{"formula": "the aqueous cleavage of the Y-O bond of YCl2(H2O)-OY(OH)2(H2O) (a cluster model of Y2O3) by water", "case": "3 further explicit waters, in pure water, hydrolysis", "xc": "ωB97M-V/SMD//B3LYP-D4", "remark": "this method missed its lab check; the metal has fewer neighbors than in many solids, so may react far more easily than its film; the metal may hold too few waters; ωB97M-V's barriers on metals are below measured ones; forms with a further bridge, which can be much lower, were left out", "Gibbs energy barrier at 25 °C (largest rise from the reactants or any minimum reached first) [kJ/mol]": 58.3, "log10 of the Eyring rate per bond in s⁻¹ (25 °C, in pure water)": 2.6}
{"formula": "aqueous cleavage of the Si-H bond of SiH(NH2)2-H (a cluster model of hydrogen-rich nitride or polysilazane) by HF", "case": "3 extra explicit H2O, [etchant] = 1 M, associative pathway", "xc": "LC-ωPBE-D3(BJ)/SMD//B3LYP-D4", "remark": "this method missed its lab check; probably overstates the barrier, as another protonated group would leave first", "Gibbs energy barrier at 25 °C (largest rise from the reactants or any minimum reached first) [kJ/mol]": 87.1, "log10 of the Eyring rate per bond in s⁻¹ (25 °C, 1 mol/L of etchant)": -2.5}
{"formula": "the aqueous cleavage of the Al-As bond of AlCl2(H2O)-AsH2 (a cluster model of AlAs) by HCl", "case": "3 further explicit waters, etchant at 1 mol/L, its parts already together, an alternative to the lowest path found, direct path with no adduct", "xc": "ωB97M-V/C-PCM//B3LYP-D4", "remark": "this method missed its lab check; the metal has fewer neighbors than in many solids, so may react far more easily than its film; the metal may hold too few waters; ωB97M-V's barriers on metals are below measured ones", "Gibbs energy barrier at 25 °C (largest rise from the reactants or any minimum reached first) [kJ/mol]": 60.2}
{"formula": "Ge(OH)₃–OGe(OH)₃ + H2O (aqueous Ge–O cleavage, GeO₂ cluster model)", "case": "extra explicit H2O: 2, medium: pure water, mechanism: associative", "xc": "LC-ωPBE-D3(BJ)/SMD//B3LYP-D4", "remark": "this method missed its lab check", "Gibbs energy barrier at 25 °C (largest rise from the reactants or any minimum reached first) [kJ/mol]": 63.3, "log10 of the Eyring rate per bond in s⁻¹ (25 °C, in pure water)": 1.7}
{"formula": "aqueous cleavage of the Si-O bond of Si(OH)3-OGe(OH)3 (a cluster model of SiGe's oxide) by OH⁻ with N(CH3)4⁺", "case": "microsolvated by 3 additional H2O, c(preassociated etchant) = 1 mol/L, associative path", "xc": "r2SCAN-D4/SMD//B3LYP-D4", "remark": "this method missed its lab check", "Gibbs energy barrier at 25 °C (largest rise from the reactants or any minimum reached first) [kJ/mol]": 45.4, "log10 of the Eyring rate per bond in s⁻¹ (25 °C, 1 mol/L of preassociated etchant)": 4.8}
{"formula": "Si–N bond cleavage in the silicon nitride cluster model Si(NHSiH₃)(NH₂)₂-NHSiH₃ by HF with H₃PO₄ in aqueous solution", "case": "microsolvated by 3 additional H2O, c(preassociated etchant) = 1 mol/L, associative path", "xc": "ωB97M-V/SMD//B3LYP-D4", "remark": "this method missed its lab check; probably overstates the barrier, as another protonated group would leave first; ωB97M-V's Si-N barriers are far below those from measured etch rates", "Gibbs energy barrier at 25 °C (largest rise from the reactants or any minimum reached first) [kJ/mol]": 30.5, "log10 of the Eyring rate per bond in s⁻¹ (25 °C, 1 mol/L of preassociated etchant)": 7.5}
{"formula": "aqueous cleavage of the Si-O bond of Si(OSi(OH)3)F2-OSi(OH)3 (a cluster model of SiO2) by acid hydrolysis with H3O⁺", "case": "3 additional explicit water molecules, 1 M etchant, associative pathway, not the lowest path found", "xc": "LC-ωPBE-D3(BJ)/SMD//B3LYP-D4", "remark": "this method missed its lab check; probably too high, as the hydronium must stay beside the bond", "Gibbs energy barrier at 25 °C (largest rise from the reactants or any minimum reached first) [kJ/mol]": 78.1}
{"formula": "HF₂⁻-induced splitting of Si(OSiH₃)F₂-OSiH₃ (SiO₂ model cluster) at its Si–O bond under aqueous conditions", "case": "2 additional explicit water molecules, 1 M etchant, associative pathway, not the lowest path found", "xc": "ωB97M-V/SMD//B3LYP-D4", "remark": "this method missed its lab check", "Gibbs energy barrier at 25 °C (largest rise from the reactants or any minimum reached first) [kJ/mol]": 26.7}